Q: What does DFT (PBEsol) give for KZrF5 (space group Immm)?
A: The Voigt–Reuss–Hill shear modulus is 12.12 GPa, the modulus of elasticity (Hill average) is 31.79 GPa, the ν$_{VRH}$ is 0.311, the polycrystalline longitudinal elastic wave velocity v$_l$ is 4.091 km/s and the polycrystalline transverse sound velocity is 2.143 km/s.

Q: What does MACE-MPA-0 (machine-learned potential) give for Ti$_5$N (space group C2/c)?
A: The Voigt–Reuss–Hill shear modulus is 33.55 GPa, the modulus of elasticity (Hill average) is 93.04 GPa, the largest normal-mode wavenumber at the simulation cell's Brillouin-zone center is 521.3 1/cm, the ν$_{VRH}$ is 0.386, the polycrystalline longitudinal elastic wave velocity v$_l$ is 6.222 km/s and the polycrystalline transverse sound velocity is 2.677 km/s.

Q: What does PET-OMat-S (machine-learned potential) give for Ga$_3$B$_4$P$_7$ (space group I$\bar{4}$m2)?
A: The Voigt–Reuss–Hill shear modulus is 79.97 GPa, the modulus of elasticity (Hill average) is 194.6 GPa, the C11 is 223.2 GPa, the C12 is 40.40 GPa, the C13 is 71.27 GPa and the C33 is 219.5 GPa.

Q: What does PET-OMAD-S (machine-learned potential) give for TiMo$_2$SiC$_4$ (space group P3m1) (remark: doubtful: it relaxed to a cell whose proportions differ from the given one's by over 8%)?
A: The Voigt–Reuss–Hill shear modulus is 58.39 GPa, the modulus of elasticity (Hill average) is 160.1 GPa, the C11 is 295.1 GPa, the C12 is 150.2 GPa, the C13 is 153.6 GPa and the C33 is 367.3 GPa.

Task: estimate the PET-MAD-S 1.6 (machine-learned potential) result for Ge$_{11}$C (space group C2).
Answer: Voigt–Reuss–Hill shear modulus 44.12 GPa, modulus of elasticity (Hill average) 107.5 GPa, ν$_{VRH}$ 0.218, H$_V$ (empirical estimate) 6.662 GPa, polycrystalline longitudinal elastic wave velocity v$_l$ 4.571 km/s and polycrystalline transverse sound velocity 2.746 km/s

Q: What does PET-OMat-S (machine-learned potential) give for VCu$_2$ (space group I4/mmm)?
A: The Voigt–Reuss–Hill shear modulus is 47.89 GPa, the modulus of elasticity (Hill average) is 130.2 GPa, the C11 is 236.1 GPa, the C12 is 88.79 GPa, the C13 is 136.2 GPa and the C33 is 199.5 GPa.

Q: What does PET-OMat-S (machine-learned potential) give for Ag$_{12}$CuAu (space group Cmmm)?
A: The Voigt–Reuss–Hill shear modulus is 22.32 GPa, the modulus of elasticity (Hill average) is 61.95 GPa, the largest normal-mode wavenumber at the simulation cell's Brillouin-zone center is 158.0 1/cm, the ΔE$_{mix}$ vs. I4/mmm Ag$_6$Cu and I4/mmm Ag$_6$Au is -1.622 meV/atom, the ν$_{VRH}$ is 0.388 and the polycrystalline longitudinal elastic wave velocity v$_l$ is 3.390 km/s.

Task: estimate the PET-OMat-S (machine-learned potential) result for Mn$_2$Ag$_2$AsS$_6$ (space group C2/m) (remark: not the ground state).
Answer: Voigt–Reuss–Hill shear modulus 15.05 GPa, modulus of elasticity (Hill average) 40.05 GPa, ν$_{VRH}$ 0.330, polycrystalline longitudinal elastic wave velocity v$_l$ 3.701 km/s, polycrystalline transverse sound velocity 1.863 km/s and Debye temperature from elastic wave velocities 226.8 K